Within r²SCAN+rVV10, an O atom (bonded to 2 H, and to Zr of the surface; donating an H bond to O) of intact adsorbed H2O on bare monoclinic-phase ZrO2 (-111) substrate (coverage 0.75 × 10¹⁴ cm⁻²) (remark: at best metastable, as a reacted form is lower) is found to have a shortest O–H bond of 0.96 angstrom, a longest O-H bond distance of 1.04 angstrom, a d(O–Zr_surf) of 2.26 angstrom, a H···A contact length of the donated hydrogen bond (A = O) of 1.51 angstrom and a vertical distance above the highest heavy atom of the adsorbate-free surface of 0.7 angstrom.
Within r²SCAN+rVV10, a surface O atom (bonded to 2 H and Al; donating an H bond to Cl, donating an H bond to O; level with the adsorbate-free surface's top heavy atom) beside intact adsorbed BCl3 on AlN(10-10), with one OH on each top Al and one H on each top N (coverage 1.08 per nm²) (remark: the surface is metastable, as it has a lower form; a bond of the surface opens) is found to have a shortest O–H bond of 1.01 angstrom, a longest O-H bond distance of 1.02 angstrom, a bonded O–Al distance of 1.82 angstrom, a H···A contact length of the donated hydrogen bond (A = Cl) of 1.96 angstrom and a H···A contact length of the donated hydrogen bond (A = O) of 1.57 angstrom.